First-principles data

At the the Bethe-Salpeter equation (on r2SCAN's bands, from HSE06's gap) level, lithium hydrosulfide (C2, No. 5) (gap: HSE06) shows an optical gap (first bright exciton, based on the HSE06 fundamental gap) of 4.25 eV.
According to the Bethe-Salpeter equation (on r2SCAN's bands, from HSE06's gap), CdXe2Br2 (P-3m1) (gap: HSE06) has an optical gap (first bright exciton, based on the HSE06 fundamental gap) of 4.00 eV.
At the the Bethe-Salpeter equation (on r2SCAN's bands, from HSE06's gap) level, BaHf(BO3)2 (R-3c, No. 167) (gap: HSE06) shows an optical gap (first bright exciton, based on the HSE06 fundamental gap) of 5.92 eV.
At the the Bethe-Salpeter equation (on r2SCAN's bands, from HSE06's gap) level, pentalithium gallate (Pmmn, No. 59) (gap: HSE06) shows an optical gap (first bright exciton, based on the HSE06 fundamental gap) of 4.96 eV.